As<sub>2</sub>TeSeCl<sub>2</sub> [P-1] | HSE06+D3(BJ) (remark: doubtful: it includes the strain energy of another functional's geometry) | energy of mixing from AsSeCl and AsTeCl in the C2/m structure 5.386 meV/atom
As<sub>4</sub>TeSe<sub>3</sub>Cl<sub>4</sub> [P1] | rVV10 (remark: doubtful: the cell and its end members may not have kept one structure) | energy of mixing from AsSeCl and AsTeCl in the C2/m structure 4.932 meV/atom